DFT results

| Formula | Case | Theory | Remark | Mixing energy relative to isostructural TiSSe and ZrSSe sheets [meV atom⁻¹] |
|---|---|---|---|---|
| ordered Zr₀.₇₅Ti₀.₂₅SSe | nanosheet | rev-vdW-DF2 | doubtful: it includes the strain energy of another functional's geometry | 16.27 |